G0W0@ωB97X-D3(BJ)//ωB97X-D3(BJ) run on gaseous ZrF, name: zirconium monofluoride (remark: not checked against measurements; a ground state's spin is unsure) finished: binding energy of occupied level 7 counted down from the HOMO, degenerate levels counted once = 37.9 eV, binding energy of occupied level 8 counted down from the HOMO, degenerate levels counted once = 39.1 eV, binding energy of occupied level 9 counted down from the HOMO, degenerate levels counted once = 40.0 eV
G0W0@ωB97X-D3(BJ)//ωB97X-D3(BJ) run on gaseous In(NMe2)2, name: bis(dimethylamido)indium (remark: not checked against measurements) finished: binding energy of occupied level 7 counted down from the HOMO, degenerate levels counted once = 12.4 eV, binding energy of occupied level 8 counted down from the HOMO, degenerate levels counted once = 12.8 eV, binding energy of occupied level 9 counted down from the HOMO, degenerate levels counted once = 13.5 eV, binding energy of occupied level 10 counted down from the HOMO, degenerate levels counted once = 14.6 eV, binding energy of occupied level 11 counted down from the HOMO, degenerate levels counted once = 15.1 eV, binding energy of occupied level 12 counted down from the HOMO, degenerate levels counted once = 15.3 eV
G0W0@ωB97X-D3(BJ)//ωB97X-D3(BJ) run on gaseous GeMe3(tBu), name: (tert-butyl)trimethylgermane finished: binding energy of occupied level 7 counted down from the HOMO, degenerate levels counted once = 14.3 eV, binding energy of occupied level 8 counted down from the HOMO, degenerate levels counted once = 14.9 eV, binding energy of occupied level 9 counted down from the HOMO, degenerate levels counted once = 15.0 eV, binding energy of occupied level 10 counted down from the HOMO, degenerate levels counted once = 16.2 eV, binding energy of occupied level 11 counted down from the HOMO, degenerate levels counted once = 18.3 eV
G0W0@ωB97X-D3(BJ)//ωB97X-D3(BJ) run on gaseous n-C3F7OCF=CF2, name: perfluoro(propyl vinyl ether) finished: binding energy of occupied level 7 counted down from the HOMO, degenerate levels counted once = 17.0 eV, binding energy of occupied level 8 counted down from the HOMO, degenerate levels counted once = 17.5 eV, binding energy of occupied level 9 counted down from the HOMO, degenerate levels counted once = 17.7 eV, binding energy of occupied level 10 counted down from the HOMO, degenerate levels counted once = 18.2 eV, binding energy of occupied level 11 counted down from the HOMO, degenerate levels counted once = 19.2 eV, binding energy of occupied level 12 counted down from the HOMO, degenerate levels counted once = 20.0 eV